First-principles data

When N on O's site next to N on O's site in HfSiO4 (space group I41/amd) (charge +1, spin 1/2, about C1 symmetry, nucleus: Hf with 7 O at 2.09 to 2.28 Å and 1 N at 2.39 Å, 3.27 Å from the atom with the most spin) is calculated with r²SCAN on HSE06 geometries (remark: a lower, rearranged state exists; the isotropic part lacks core polarization), the ¹⁷⁷Hf isotropic hyperfine parameter a_iso is 42.3 MHz and the axial part (A∥ − A_iso)/2 of the ¹⁷⁷Hf hyperfine tensor is 5.04 MHz.
We ran HSE06 ΔSCF on r²SCAN+rVV10 geometries on an F atom (bonded to C, and to Ti of the surface) of intact adsorbed octafluorocyclobutane on clean (101)-oriented anatase-type TiO2 surface (0.86 nm⁻² coverage) (remark: its lab check passed, but had no case like this) and found that its F 1s BE (vs. E_vac of the adsorbate-free surface, one-point calibration to experiment) is 694.11 eV.
We ran r²SCAN on interstitial F at the core of the 90° Shockley partial dislocation with Ga core atoms in gallium arsenide (space group F-43m, No. 216) (Burgers vector 1/6⟨112⟩, line along ⟨110⟩, glide plane (111), core structure: glide set, with the double-period reconstruction, one defect per 16.0 Å of line) (remark: this method missed its lab check in Si; includes the potential of a charged line, which depends on the cell) and found that its binding energy to the dislocation (positive = attractive) at a Fermi level 0.21 eV above the VBM is 2.13 eV and its binding energy to the dislocation (positive = attractive) at a Fermi level 0.82 eV above the VBM is 0.91 eV.
We ran r²SCAN ΔSCF on HSE06 geometries on a Si atom (bonded to 4 O at 1.59 to 1.64 Å; 4.0 Å from the defect's centre; 2.2 Å into the amorphous SiO2 from the interface) at an O dangling bond (backed by one Si) (charge 0; spin moment 1 μB; 4.2 Å into the amorphous SiO2 from the interface) in a stack of SiO2-on-silicon system with (111) substrate orientation (remark: atoms' shifts narrowly missed their lab check; one small model of the interface; the mean of any spin-split line; atoms move off their sites; the defect has rebonded away from its first site; the frozen core made Si's shifts 12% too large in test molecules; includes this model's interface dipole) and found that its Si 2p XPS chemical shift from the mean binding energy inside the defect-free silicon is 3.92 eV.